Computed values

- La3Pt4Al7(001) surface in C2/m, #12: r2SCAN+rVV10 γ_surf 1.37 J/m^2
- HfSnSe(001) surface in P4/nmm, #129, slab: large: r2SCAN r²SCAN ΔE_ads(H) 0.08 eV
- ZrCuSi(001) surface in Pnma, #62: r2SCAN r²SCAN ΔE_ads(H) -1.06 eV, energy of adsorption of CH3 (r²SCAN meta-GGA) -0.10 eV, ΔE(H*) − ΔE(CH3*) computed with r2SCAN -0.97 eV
- Ta3As in P42/nbc, no spin: r2SCAN E_f -0.40 eV/atom
- CuPtS2 in Pmna, #53: r2SCAN atomic volume 18.3 Å3/atom
- Ba4Al2Te2S5 in P4/mbm: r2SCAN E_f -1.93 eV/atom
- CuAu-type CuInTe2: r2SCAN+rVV10 density 6.03 g cm⁻³, energy above the convex hull of competing phases -24 meV/atom, cohesive energy per atom 3.28 eV/atom; vs measured: CuInTe2 (I-42d): cohesive energy = 2.78 eV per atom (mass spectrometry); CuInTe2 (chalcopyrite, I-42d): density = 6.1 g/cm³
- Gd11YAl20O48 in F222, #22: HSE06 theoretical smallest valence-to-conduction band separation at the same k-point 5.98 eV, bandgap calculated with spin–orbit coupling (SOC) 5.96 eV
- Ba3CoO5(100) surface in I4/mcm, #140, on: anion: r2SCAN H adsorption energy at an anion site -1.21 eV
- LiMgPO4 in Pnma, #62: HSE06 theoretical smallest valence-to-conduction band separation at the same k-point 7.60 eV
- Sr2BeO3 in C2/c, #15: HSE06 theoretical energy band gap 5.20 eV
- Ni4B3 in Pnma, interstitial P: r2SCAN (remark: with one B atom pushed out of its site, with the framework broken) binding energy of a single interstitial P atom -2.33 eV
- Cu2CdGeTeS3 in Cm, #8: r2SCAN atomic volume 21.8 Å3/atom
- CdCo7B16O32 in C2, #5: r2SCANh theoretical energy band gap 3.19 eV
- YMn15Ni16 in Fm-3m, #225: r2SCAN net magnetic moment μ 2.27 μB per atom
- BiAl2Se4 in P4/nnc, (211) surface: r2SCAN γ_surf 0.35 J/m^2
- CaLa2Rh4Ge3 in P-4m2, #115: r2SCAN net magnetic moment μ 0.00 μB per atom
- Zn2SiO5 in Imm2, #44: a fit to the RPA's screening (on r2SCAN's bands) inverse range of the dielectric screening 1.35 Å⁻¹
- Sc8OsCu2 in C2/m, #12: r2SCAN density 5.04 g cm⁻³, energy above the convex hull of competing phases -14 meV/atom, cohesive energy per atom 4.62 eV/atom, total DOS at the Fermi energy 0.35 per eV per atom
- Fe4Ga in I4/m, (121) surface: the study of adsorption in BEEF-vdW (on RPBE's structures) BEEF-vdW ensemble spread of the H* binding energy 0.07 eV, BEEF-vdW ensemble spread of the N* binding energy 0.29 eV, BEEF-vdW ensemble uncertainty in the adsorption energy difference between H and N 0.24 eV
- Zr3IrN in Cmcm, #63: r2SCAN density 9.41 g cm⁻³, energy above the convex hull of competing phases -16 meV/atom, cohesive energy per atom 7.07 eV/atom, total DOS at the Fermi energy 0.50 per eV per atom
- Ni5Ir4 in I4/mmm: r2SCAN B0 262 GPa
- Ag2MgIn2S5 in C2221, #20: HSE06 theoretical smallest valence-to-conduction band separation at the same k-point 1.91 eV
- LiBiSi2O6 in C2/c, #15: HSE06 theoretical smallest valence-to-conduction band separation at the same k-point 5.09 eV